We ran DFT (PBEsol) on rhombohedral HfSn₃S₇Se (R3m, rhombohedral) (ε_biax = -2.4% in the (0001) plane) and found that its harmonic mean of the directional hole effective masses is 0.721 m_0, its E_strained − E_unstrained is 8.136 meV atom⁻¹ and its mean in-plane stress σ∥ (positive = tensile) is -2.362 GPa.
When orthorhombic Ti₃ZrC₃ (Cmcm, orthorhombic) is calculated with HSE06 hybrid DFT, the density of electronic states g(E) within roughly 0.4 eV on either side of the Fermi level is 0.320 states/eV per atom.
When orthorhombic InGa₄P₃Sb₂ (Imm2, orthorhombic) is calculated with DFT-LDA, the calculated bandgap energy is 0.0 eV.
When MnMoPtNi (Pmmm) (on the lattice of VMoPtNi) is calculated with MS-PBEl (remark: doubtful), the magnetic moment per atom is 0.3 μ_B/atom.
We ran rVV10 on monoclinic Si₂H₂Cl₄ (P2₁/c, monoclinic) (+0.5% [001] uniaxial strain) and found that its mean atomic volume is 22 Å3/atom.
We ran DFT (PBEsol) on monoclinic Ba₂Ta₃O₈ (C2/m, monoclinic) and found that its density of electronic states g(E) within roughly 0.4 eV on either side of the Fermi level is 0.302 states/eV per atom.
When tetragonal Y₄CuZn (P4/mmm, tetragonal) is calculated with MACE-MPA-0 (machine-learned potential), the frequency of the lowest Γ-point optical mode (negative values denote imaginary frequencies) is 57.90 cm^-1.
When trigonal Ag₃In₂ (P-3m1, trigonal) is calculated with WC, the density of electronic states g(E) within roughly 0.2 eV on either side of the Fermi level is 0.261 states/eV per atom.
We ran PET-OMat-S (machine-learned potential) on tetragonal Zr₄RuRh (P4/mmm, tetragonal) and found that its frequency of the lowest Γ-point optical mode (negative values denote imaginary frequencies) is 65.39 cm^-1.
We ran r2SCAN meta-GGA on BeAg2SnTe3S (P1) and found that its mean atomic volume is 28 Å3/atom.
We ran r2SCAN meta-GGA on tetragonal Zr₂PdNi₃In₂ (P-4m2, tetragonal) and found that its calculated bandgap energy is 0.0 eV.
When monoclinic K₄CuAgSbBi (Cm, monoclinic) (+0.5% [001] uniaxial strain) is calculated with r2SCAN meta-GGA, the mean atomic volume is 34 Å3/atom.
We ran r2SCAN meta-GGA on monoclinic Sn₄Ge₄SeSTe₆ (Pm, monoclinic) (+2% biaxial (001) strain at constant perpendicular cell length) and found that its E_strained − E_unstrained is 6.644 meV atom⁻¹ and its mean in-plane stress σ∥ (positive = tensile) is 1.859 GPa.
When rock-salt InAs (Fm-3m) (at 4 GPa) is calculated with LAK, the density of electronic states g(E) within roughly 0.2 eV on either side of the Fermi level is 0.524 states/eV per atom and the average Fermi velocity is 7.573 10⁵ m/s.
We ran MACE-MPA-0 (machine-learned potential) on orthorhombic Sr₂Au₃Ag₄ (Fmmm, orthorhombic) (-0.75% [001] uniaxial strain) and found that its E_strained − E_unstrained is 0.291 meV atom⁻¹ and its applied uniaxial stress (σ > 0 for tension) is -0.556 GPa.
We ran BLYP on LuBiH2O2S2 (Pm) and found that its effective mass of electrons is 0.63 m_0.